| Formula | Space group | System | Functional | Result |
|---|---|---|---|---|
| Zn2CaSO6 | R-3 | - | DD-r2SCANH | computed min. direct gap 6.199 eV |
| CdLiKSe2 | P3m1 | on the lattice of KLiCdS2 | HSEsol | computed min. direct gap 2.272 eV |
| Rb3AuI2 | I4/mmm | - | HSE06 hybrid DFT | computed min. direct gap 3.510 eV; modulus of rigidity (Hill average) 4.97 GPa; E_VRH 12.70 GPa; c11 15.90 GPa; c12 9.91 GPa; c13 3.02 GPa |
| AlIrZrMg | F-43m | - | HSE06 hybrid DFT | computed min. direct gap 2.030 eV; mh* (harmonic average over directions) 0.561 mₑ; modulus of rigidity (Hill average) 70.80 GPa; E_VRH 184.3 GPa; c11 205.8 GPa; c12 129.0 GPa |